{"formula": "gallium antimonide", "sg": "F4̄3m, no. 216", "case": "in compression along [100], other stresses relaxed", "xc": "r2SCAN meta-GGA", "stiffness of the softest long-wavelength acoustic wave (at 14% compressive strain) [GPa]": 8.4}
{"formula": "scandium trialuminide", "sg": "Pm3̄m, no. 221", "case": "randomly distributed H interstitials, 5.8 per 100 lattice sites, begun on the site that a DFT search chose", "xc": "r2SCAN on PBEsol geometries", "remark": "the interstitials may not be on their most stable site", "change in energy per interstitial (if begun instead on the site that a learned potential chose) [eV]": -0.02}
{"formula": "wurtzite Al₀.₆₇Sc₀.₃₃N(0001) capacitor with short-circuited Mo(110) electrodes", "case": "8 cation planes thick, ordered alloy with zigzag chains of the rarer cation, bcc Mo strained to fit the film, abrupt single-domain model, polarized from bottom to top, with one N vacancy in the layer of cation plane 5 from the bottom, one per 83 Å², neutral cell, planes counted from the interface that the polarization points away from", "xc": "r2SCAN+rVV10", "remark": "not checked against measurements", "mean cation Bader charge in cation plane 7 [e]": 2.22, "mean cation Bader charge in cation plane 8 [e]": 2.01}
{"formula": "TiN", "sg": "Fm-3m", "case": "B step (close-packed, with a triangular microfacet) on the Ti-ended (111) surface, unreconstructed, one layer high", "xc": "LDA on rescaled PBEsol geometries", "remark": "not checked against measurements; the unreconstructed terrace may be unstable against steps; not resolved from the numerical error", "step-step repulsion coefficient A (in an energy per length of A/w² for terraces of width w) [meV Å]": 1058}
{"formula": "α-quartz silica", "sg": "P3₂21, no. 154", "case": "Ge–Na defect pair (Ge_Si–Naᵢ), net spin 1 μB at charge 0 and 0 μB at charge -1, in a metastable form at charge 0", "xc": "HISS", "remark": "it has rearranged away from the named sites; one charge is never the lowest (negative U)", "mass-weighted displacement ΔQ between the charge states (0/-1) [amu^½ Å]": 3.10, "largest displacement of an atom between the charge states (0/-1) [Å]": 0.19}
{"formula": "amorphous In-Ga oxide (In:Ga = 2:1)", "case": "Ga atom (bonded to 6 O; to 5 O without the defect; 2.41 Å from the defect) at interstitial H (charge +1; as a hydroxyl; nearest metals Ga at 2.4 Å, In at 2.6 Å, Ga at 2.9 Å, In at 2.9 Å and In at 3.1 Å)", "xc": "HSE06 on r2SCAN geometries", "remark": "such values missed their lab check; a learned potential made the glass", "quadrupole coupling C_Q of ⁷¹Ga [MHz]": 17.7}
{"formula": "amorphous In-Ga-Zn oxide (In:Ga:Zn = 3:1:1)", "case": "In atom (bonded to 6 O; 3.92 Å from the defect) at interstitial H (charge +1; as a hydroxyl; nearest metals Zn at 2.3 Å, In at 2.6 Å, In at 2.6 Å, In at 2.6 Å and In at 3.0 Å)", "xc": "HSE06 on r2SCAN geometries", "remark": "such values missed their lab check, which had only other elements; a learned potential made the glass; the structure isn't a minimum in HSE06; includes a lasting rearrangement of the glass", "quadrupole coupling C_Q of ¹¹⁵In [MHz]": -330}
{"formula": "reaction Hf(Cp)* → Hf* + (Cp)* on Si-terminated HfSi(210) (axes b < c < a)", "xc": "optB88-vdW//rev-vdW-DF2", "remark": "the same calculation in rev-vdW-DF2 missed its lab check; a much lower path may exist", "activation barrier from the adsorbed reactant [eV]": 1.99}
{"formula": "Ge+Ce co-substituted ZrO₂ with the tetragonal P42/nmc structure (cation-site fractions: 3.12% Ge, 3.12% Ce)", "case": "stress-free, one quasi-random Zr30GeCeO64 cell", "xc": "r2SCAN+rVV10", "effective coordination number of Ge": 4.0, "mean bond length of Ge [Å]": 1.792, "effective coordination number of Zr": 6.7, "mean bond length of Zr [Å]": 2.154, "effective coordination number of Ce": 7.7, "mean bond length of Ce [Å]": 2.297}
{"formula": "IrH(PF₃)₄* dissociation to Ir(PF₃)₄* + H* on PF₃/Ir(111) with 1.9 PF₃ species/nm²", "case": "1.61 nm² cell", "xc": "optB88-vdW//rev-vdW-DF2", "remark": "the same calculation in rev-vdW-DF2 missed its lab check on clean surfaces' barriers; an adsorbed state may be short-lived; only a state on top of the layer, and a chemisorbed one may have been missed; no saddle, as the path falls straight to the products; further bonds break past the saddle", "energy of the proposed path's top above the adsorbed reactant [eV]": 0.25}
{"formula": "bare, distorted (100) surface of cubic TaN", "case": "surface Ta atom (bonded to 5 N, and to 2 C of the adsorbate; 0.6 Å below the adsorbate-free surface's top heavy atom; one of 2 alike) beside intact adsorbed benzene, coverage 0.65 per nm²", "xc": "PBEsol ΔSCF on r2SCAN+rVV10 geometries", "remark": "its lab check passed, but had no case like this; the thin slab distorts; the surface is metastable, as it has a lower form; the slab is probably too thin, so it may be 0.4 eV off", "core-level Ta 4f7/2 binding-energy shift (relative to the substrate's own line) [eV]": -0.14}
{"formula": "zinc-blende CdTe", "sg": "F-43m", "case": "vacancy of Te, charge 0, atom: Cd with 1 Cd at 2.82 Å and 3 Te at 2.99 to 3.14 Å, 2.0 Å from the defect", "xc": "PBEsol ΔSCF on r2SCAN geometries", "remark": "such values missed their lab check, which had only other elements", "core-level Cd 3d binding-energy shift (relative to the perfect crystal) [eV]": -0.26}
{"formula": "amorphous In-Ga-Zn oxide (In:Ga:Zn = 1:4:1)", "case": "Zn atom (bonded to 5 O; 3.81 Å from the defect) at an O vacancy holding two H (charge +2; as one H on metal and a hydroxyl; the missing O was bonded to 3 Ga and 1 Zn; nearest metals Ga at 1.8 Å, Ga at 2.0 Å, Ga at 2.4 Å, Zn at 2.7 Å and Ga at 3.5 Å)", "xc": "r2SCAN meta-GGA", "remark": "not checked against measurements; a learned potential made the glass; without the cell's charged background, about 0.2 eV higher per unit of positive charge; with the core hole its sign may differ", "initial-state Zn 1s binding-energy shift (relative to its element's mean in the defect-free film) [eV]": -0.15, "initial-state Zn 1s binding-energy shift (relative to the same atom without the defect) [eV]": -0.14}
{"formula": "Ti₂AlC", "sg": "P6₃/mmc, no. 194", "case": "Re interstitial", "xc": "RPBE on r2SCAN geometries", "remark": "not checked against measurements", "solution energy (against bulk Re) [eV]": 1.74}
{"formula": "amorphous ternary oxide containing indium and zinc in a mole ratio of 2 to 1", "case": "O atom (bonded to 2 In and 2 Zn at 2.02 to 2.19 Å), defect-free, quenched sample 6", "xc": "HSE06 on r2SCAN geometries", "remark": "such values missed their lab check; a learned potential made the glass", "quadrupole coupling C_Q of ¹⁷O [MHz]": -1.64}
{"formula": "rutile TiO2", "sg": "P42/mnm", "case": "Tc on Ti's site, net spin 3 μB at charge 0 and 2 μB at charge -1", "xc": "HISS", "remark": "a lower electronic state was found; depends on the cell's size; the host also self-traps holes; such values missed their lab check", "vertical emission energy if radiative (hole capture at charge -1) [eV]": 2.56}